1. InSc2N3 in No. 164, +3% biaxial strain in the (0001) plane: r2SCAN+D3(BJ) atomic volume 12 Å³/atom
2. Sn2CSi5 in Cmm2: PET-OMAD-S (machine-learned potential) Debye temperature derived from elastic moduli 403.1 K
3. VCl2 in C2/m, -2% biaxial strain in the (001) plane: PBE+D3(BJ) magnetization M 0.0 μB/atom
4. GeSi11 in No. 8: DFT-PBEsol E_f 0.0 eV/atom